DFT results

## HfO$_{2}$, polar orthorhombic phase (Pca21), (111) film at -3% biaxial strain, uniform polarization reversal with oxygen crossing the cation planes, through Pbcm
r2SCAN+rVV10 results
volume per cation site (at the transition state): 31.40 Å³
theoretical band gap (at the transition state): 5.04 eV

## polar orthorhombic (Pca21) ZrO2 with Y on 12.5% of the cation sites, Si on 6.25% of the cation sites and compensating vacancies on 3.12% of the O sites, stress-free, one quasi-random Zr26Y4Si2O62 cell
r2SCAN+rVV10 results
volume per cation site: 34.21 Å³
mean polar displacement of the anions from their fluorite sites: 0.230 Å

## zinc blende AlN doped with 50% Cr on the cation sites, stress-free, one quasi-random Al24Cr24N48 cell
r2SCAN+rVV10 results
remark: an electronic state is unsure
volume per cation site: 21.50 Å³
net spin moment of the cell (from a start with parallel spins): 67.5 μB

## Si-substituted Pca2₁ HfO$_{2}$, 6.25% of cation sites, clamped to the polar phase's (001) plane at +2% biaxial strain, in its own lowest orientation, one quasi-random Hf30Si2O64 cell
r2SCAN+rVV10 results
volume per cation site: 33.75 Å³
mean in-plane stress (positive if tensile): 4.1 GPa

## tetragonal (P42/nmc) ZrO2 with Mg on 6.25% of the cation sites and compensating vacancies on 3.12% of the O sites, clamped to the polar phase's (111) plane at +2% biaxial strain, in its own lowest orientation, one quasi-random Zr30Mg2O62 cell
r2SCAN+rVV10 results
remark: the tetragonal cell is distorted, and is tetragonal only on average
volume per cation site: 34.00 Å³
mean in-plane stress (positive if tensile): 4.1 GPa

## Sn-substituted Pca2₁ Hf$_{0.5}$Zr$_{0.5}$O$_{2}$, 12.5% of cation sites, stress-free, one quasi-random Hf14Zr14Sn4O64 cell, uniform polarization reversal through the tetragonal structure
r2SCAN+rVV10 results
remark: the tetragonal structure is no minimum here, so the path may pass by others
volume per cation site (at the transition state): 33.48 Å³
theoretical band gap (at the transition state): 4.27 eV

## Al-doped polar orthorhombic HfO$_{2}$ (Pca2₁) with Al on 6.25% of cation sites and charge-compensating vacancies on 1.56% of O sites, clamped to the polar phase's (111) plane at 0% biaxial strain, in its own lowest orientation, one quasi-random Hf30Al2O63 cell
r2SCAN+rVV10 results
volume per cation site: 32.81 Å³
mean in-plane stress (positive if tensile): -0.4 GPa

## halite-structured Al$_{0.75}$Sc$_{0.25}$N with a cation-site Be occupancy of 18.8% and compensating nitrogen vacancies making up 6.25% of the N sublattice, stress-free, one quasi-random Al27Sc12Be9N45 cell
r2SCAN+rVV10 results
volume per cation site: 18.16 Å³

## wurtzite ZnO containing 25 at.% beryllium relative to total cations, (0001) film at +3% biaxial strain, one quasi-random Zn36Be12O48 cell
r2SCAN+rVV10 results
volume per cation site: 21.18 Å³
c/a ratio: 1.519
mean internal parameter u: 0.3935
mean in-plane stress (positive if tensile): 7.3 GPa

## Ga-doped polar orthorhombic Hf$_{0.5}$Zr$_{0.5}$O$_{2}$ (Pca2₁) with Ga on 6.25% of cation sites and charge-compensating vacancies on 1.56% of O sites, clamped to the polar phase's (111) plane at +3% biaxial strain, in its own lowest orientation, one quasi-random Hf15Zr15Ga2O63 cell
r2SCAN+rVV10 results
remark: the best-oriented polar phase is strongly distorted
volume per cation site: 34.16 Å³
mean in-plane stress (positive if tensile): 6.4 GPa

## polar orthorhombic (Pca21) ZrO2 with Y on 12.5% of the cation sites and Nb on 12.5% of the cation sites, stress-free, one quasi-random Zr24Y4Nb4O64 cell, uniform polarization reversal with oxygen crossing the cation planes, through Pbcm
r2SCAN+rVV10 results
volume per cation site (at the transition state): 33.44 Å³
theoretical band gap (at the transition state): 3.50 eV

## (Gd,Si):HfO$_{2}$, tetragonal P42/nmc, 6.25% Gd plus 3.12% Si cation-site substitution with compensating vacancies on 1.56% of O sites, stress-free, one quasi-random Hf29Gd2SiO63 cell
r2SCAN+rVV10 results
remark: the tetragonal cell is distorted, and is tetragonal only on average
volume per cation site: 33.46 Å³

## wurtzite GaN containing 25 at.% scandium relative to total cations, (0001) film at +2% biaxial strain, one quasi-random Ga36Sc12N48 cell, lowest unconstrained path found for polarization reversal in 48 formula units
r2SCAN+rVV10 results
volume per cation site (at the transition state): 24.64 Å³
c/a ratio (at the transition state): 1.538
theoretical band gap (at the transition state): 2.35 eV

## Pca2₁ Hf$_{0.5}$Zr$_{0.5}$O$_{2}$ with 12.5% Al on cation sites and 6.25% F on anion sites, stress-free, one quasi-random Hf14Zr14Al4O60F4 cell
r2SCAN+rVV10 results
remark: a more distorted form of the stress-free polar phase is lower
volume per cation site: 33.22 Å³
mean polar displacement of the anions from their fluorite sites: 0.195 Å

## Hf$_{0.5}$Zr$_{0.5}$O$_{2}$ (polar orthorhombic, No. 29) doped with Y and Ta on 12.5% and 12.5% of the cation sites respectively, stress-free, one quasi-random Hf12Zr12Y4Ta4O64 cell
r2SCAN+rVV10 results
volume per cation site: 33.82 Å³
mean polar displacement of the anions from their fluorite sites: 0.285 Å

## Pb-doped polar orthorhombic HfO$_{2}$ (Pca2₁) with Pb on 3.12% of cation sites and charge-compensating vacancies on 1.56% of O sites, stress-free, one quasi-random Hf31PbO63 cell, uniform polarization reversal with oxygen crossing the cation planes, through Pbcm
r2SCAN+rVV10 results
volume per cation site (at the transition state): 32.47 Å³
theoretical band gap (at the transition state): 3.54 eV

## Pca2₁ Hf$_{0.5}$Zr$_{0.5}$O$_{2}$ with 12.5% Nb on cation sites and 6.25% N on anion sites, stress-free, one quasi-random Hf14Zr14Nb4O60N4 cell, lowest unconstrained path found for polarization reversal in 32 formula units
r2SCAN+rVV10 results
volume per cation site (at the transition state): 33.37 Å³
theoretical band gap (at the transition state): 2.99 eV

## Sc-doped polar orthorhombic HfO$_{2}$ (Pca2₁) with Sc on 6.25% of cation sites and charge-compensating vacancies on 1.56% of O sites, (001) film at -3% biaxial strain, one quasi-random Hf30Sc2O63 cell, uniform polarization reversal with the polar and spacer layers swapping roles
r2SCAN+rVV10 results
volume per cation site (at the transition state): 31.72 Å³
theoretical band gap (at the transition state): 4.46 eV

## polar orthorhombic (Pca21) Hf0.5Zr0.5O2 with Ca on 3.12% of the cation sites, compensating vacancies on 1.56% of the O sites and uncompensated vacancies on 1.56% of the O sites, stress-free, one quasi-random Zr16Hf15CaO62 cell, lowest unconstrained path found for polarization reversal in 32 formula units
r2SCAN+rVV10 results
remark: the saddle is unconfirmed
volume per cation site (at the transition state): 33.62 Å³
theoretical band gap (at the transition state): 1.65 eV

## Zn-W co-doped wurtzite AlN with 6.25% Zn and 2.08% W on the cation sites, stress-free, one quasi-random Al44Zn3WN48 cell, lowest unconstrained path found for polarization reversal in 48 formula units
r2SCAN+rVV10 results
volume per cation site (at the transition state): 21.49 Å³
c/a ratio (at the transition state): 1.617
theoretical band gap (at the transition state): 2.02 eV

## Y-doped polar orthorhombic (Pca2_1) ZrO$_{2}$ with Y on 6.25% of cation sites, compensating vacancies on 1.56% and uncompensated vacancies on 3.12% of the O sites, stress-free, one quasi-random Zr30Y2O61 cell
r2SCAN+rVV10 results
volume per cation site: 34.06 Å³
mean polar displacement of the anions from their fluorite sites: 0.266 Å

## Sr-doped polar orthorhombic HfO$_{2}$ (Pca2₁) with Sr on 6.25% of cation sites and charge-compensating vacancies on 3.12% of O sites, stress-free, one quasi-random Hf30Sr2O62 cell, lowest unconstrained path found for polarization reversal in 32 formula units
r2SCAN+rVV10 results
volume per cation site (at the transition state): 33.29 Å³
theoretical band gap (at the transition state): 4.31 eV

## Sc-doped layered hexagonal AlN (8.33% of cation sites, layers held flat), clamped to the wurtzite phase's (0001) plane at -2% biaxial strain, one quasi-random Al44Sc4N48 cell
r2SCAN+rVV10 results
volume per cation site: 18.60 Å³
c/a ratio: 1.471
mean in-plane stress (positive if tensile): -49.5 GPa

## polar orthorhombic (Pca21) ZrO2, (111) film at 0% biaxial strain
r2SCAN+rVV10 results
volume per cation site: 33.89 Å³
mean polar displacement of the anions from their fluorite sites: 0.289 Å
mean in-plane stress (positive if tensile): 0.0 GPa

## Gd-doped monoclinic ZrO$_{2}$ (P21/c) with Gd on 6.25% of cation sites and charge-compensating vacancies on 1.56% of O sites, clamped to the polar phase's (001) plane at -2% biaxial strain, in its own lowest orientation, one quasi-random Zr30Gd2O63 cell
r2SCAN+rVV10 results
volume per cation site: 34.57 Å³
mean in-plane stress (positive if tensile): -9.7 GPa

## Mg-doped polar orthorhombic ZrO$_{2}$ (Pca2₁) with Mg on 6.25% of cation sites and charge-compensating vacancies on 3.12% of O sites, stress-free, one quasi-random Zr30Mg2O62 cell
r2SCAN+rVV10 results
volume per cation site: 33.82 Å³
mean polar displacement of the anions from their fluorite sites: 0.234 Å

## zinc blende Al$_{0.75}$Sc$_{0.25}$N doped with 8.33% Ga on the cation sites, stress-free, one quasi-random Al32Sc12Ga4N48 cell
r2SCAN+rVV10 results
volume per cation site: 22.78 Å³

## layered hexagonal ZnO, held flat, clamped to the wurtzite phase's (0001) plane at -2% biaxial strain
r2SCAN+rVV10 results
volume per cation site: 21.58 Å³
c/a ratio: 1.578
mean in-plane stress (positive if tensile): -33.0 GPa

## wurtzite ZnO containing 8.33 at.% strontium relative to total cations, stress-free, one quasi-random Zn44Sr4O48 cell
r2SCAN+rVV10 results
volume per cation site: 24.51 Å³
c/a ratio: 1.595
mean internal parameter u: 0.3827

## polar orthorhombic (Pca21) ZrO2 with Sc on 3.12% of the cation sites and V on 3.12% of the cation sites, stress-free, one quasi-random Zr30ScVO64 cell
r2SCAN+rVV10 results
volume per cation site: 33.86 Å³
mean polar displacement of the anions from their fluorite sites: 0.265 Å

## wurtzite Al$_{0.75}$Sc$_{0.25}$N containing 16.7 at.% lanthanum relative to total cations, (0001) film at 0% biaxial strain, one quasi-random Al28Sc12La8N48 cell, uniform polarization reversal through the layered hexagonal structure
r2SCAN+rVV10 results
volume per cation site (at the transition state): 24.30 Å³
c/a ratio (at the transition state): 1.475
theoretical band gap (at the transition state): 1.88 eV

## ferroelectric Pca21-phase HfO$_{2}$ with uncompensated V_O (3.12% of O sites), stress-free, Hf32O62 cell, uniform polarization reversal through the tetragonal structure
r2SCAN+rVV10 results
volume per cation site (at the transition state): 33.04 Å³
theoretical band gap (at the transition state): 1.70 eV